Calculated properties

monoclinic hafnia, S–Sc defect pair (S_{O}–Sc_{Hf}), charge 0, spin 1/2, on the O site with 3 Hf at a mean 2.08 Å, about C1 symmetry, nucleus: Sc with 6 O at 2.06 to 2.39 Å and 1 S at 2.41 Å, part of the defect, 2.41 Å from the atom with the most spin by PBEsol on HSE06 geometries (remark: this charge is never the stable one) -> net unpaired spin inside the atomic Voronoi polyhedron 0.021 electrons